Mg2Rh5InB2 (P4/mbm) was studied in DFT-r2SCAN, where its Bader partial charge averaged over Mg sites equals 1.63 e, its Bader partial charge averaged over Rh sites equals -0.76 e, its Bader partial charge averaged over In sites equals 0.49 e and its Bader partial charge averaged over B sites equals 0.01 e.
KI4 (P1) was studied in r2SCAN+rVV10, where its Bader partial charge averaged over K sites equals 0.83 e and its Bader partial charge averaged over I sites equals -0.21 e.
C14H10N8S2 (P-1) was studied in r2SCAN+rVV10, where its Bader partial charge averaged over C sites equals 0.16 e, its Bader partial charge averaged over H sites equals 0.08 e, its Bader partial charge averaged over N sites equals -0.44 e and its Bader partial charge averaged over S sites equals 0.23 e.
Ca2ZnSi (P21/m) was studied in DFT-r2SCAN, where its Bader partial charge averaged over Ca sites equals 1.34 e, its Bader partial charge averaged over Zn sites equals -0.90 e and its Bader partial charge averaged over Si sites equals -1.79 e.
La3SbO7 (Cmcm) was studied in DFT-r2SCAN, where its Bader partial charge averaged over La sites equals 2.16 e, its Bader partial charge averaged over Sb sites equals 3.03 e and its Bader partial charge averaged over O sites equals -1.36 e.
C16H12F3NO3 (P-1) was studied in r2SCAN+rVV10, where its Bader partial charge averaged over C sites equals 0.34 e, its Bader partial charge averaged over H sites equals 0.14 e, its Bader partial charge averaged over O sites equals -1.23 e, its Bader partial charge averaged over N sites equals -1.38 e and its Bader partial charge averaged over F sites equals -0.68 e.
Within DFT-r2SCAN, KTaMoO6 (P3) is found to have a Bader partial charge averaged over K sites of 0.90 e, a Bader partial charge averaged over Ta sites of 2.94 e, a Bader partial charge averaged over Mo sites of 2.84 e and a Bader partial charge averaged over O sites of -1.11 e.
Within DFT-r2SCAN, Ce2AuP2O (P-1) is found to have a Bader partial charge averaged over Ce sites of 1.83 e, a Bader partial charge averaged over Au sites of -0.52 e, a Bader partial charge averaged over P sites of -0.91 e and a Bader partial charge averaged over O sites of -1.33 e.
SrPdAgGe2 (I-4m2) was studied in DFT-r2SCAN, where its Bader partial charge averaged over Sr sites equals 1.41 e, its Bader partial charge averaged over Pd sites equals -0.57 e, its Bader partial charge averaged over Ag sites equals -0.27 e and its Bader partial charge averaged over Ge sites equals -0.28 e.
Within DFT-r2SCAN, Hf2MoZn (P4/mmm) is found to have a Bader partial charge averaged over Hf sites of 1.11 e, a Bader partial charge averaged over Mo sites of -1.21 e and a Bader partial charge averaged over Zn sites of -1.01 e.
Ba3MgSn (P21/c) was studied in DFT-r2SCAN, where its Bader partial charge averaged over Ba sites equals 0.99 e, its Bader partial charge averaged over Mg sites equals -0.67 e and its Bader partial charge averaged over Sn sites equals -2.30 e.
Within DFT-r2SCAN, Ni2RuRh3 (Fddd) is found to have a Bader partial charge averaged over Ni sites of 0.17 e, a Bader partial charge averaged over Ru sites of 0.14 e and a Bader partial charge averaged over Rh sites of -0.16 e.
EuPb3 (Pm-3m) was studied in DFT-r2SCAN, where its Bader partial charge averaged over Eu sites equals 1.22 e and its Bader partial charge averaged over Pb sites equals -0.41 e.
Within DFT-r2SCAN, orthorhombic scandium molybdate is found to have a Bader partial charge averaged over Sc sites of 2.21 e, a Bader partial charge averaged over Mo sites of 2.78 e and a Bader partial charge averaged over O sites of -1.06 e.
LuMnF5 (C2/c) was studied in r2SCAN+U, where its Bader partial charge averaged over Lu sites equals 2.37 e, its Bader partial charge averaged over Mn sites equals 1.67 e and its Bader partial charge averaged over F sites equals -0.81 e.
Within DFT-r2SCAN, pyrite-type magnesium fluoride is found to have a Bader partial charge averaged over Mg sites of 1.80 e and a Bader partial charge averaged over F sites of -0.90 e.